{"compound": "reaction HCOOH* → HCO* + OH* on Ru(0001) precovered with 1.3 dmpd per nm²", "system": "1.59 nm² cell, dmpd: 2,4-dimethylpentadienyl", "method": "rev-vdW-DF2", "remark": "this method missed its lab check on clean surfaces' barriers; the clean surface's cell may differ in width", "energy of the transition state less that on the clean surface, both relative to the gas [eV]": 0.01}
{"compound": "Rh(acac)(CO)2* → Rh(CO)2* + acac* step on rhodium (211) precovered with 7.9 O per nm²", "system": "1.78 nm² cell, acac: acetylacetonate", "method": "optB88-vdW//rev-vdW-DF2", "remark": "the same calculation in rev-vdW-DF2 missed its lab check on clean surfaces' barriers; the surface itself rearranges; DFT didn't follow the whole path; it binds differently on the clean surface", "energy of the transition state less that on the clean surface, both relative to the gas [eV]": 2.59}
{"compound": "reaction AlH3(N(CH3)3)* → AlH3* + N(CH3)3* on Mo(110) precovered with 2.3 (Cp) per nm²", "system": "1.75 nm² cell", "method": "optB88-vdW//rev-vdW-DF2", "remark": "the same calculation in rev-vdW-DF2 missed its lab check on clean surfaces' barriers; the clean surface was searched harder than the layer; the clean surface's cell may differ in width", "energy of the transition state less that on the clean surface, both relative to the gas [eV]": -0.25}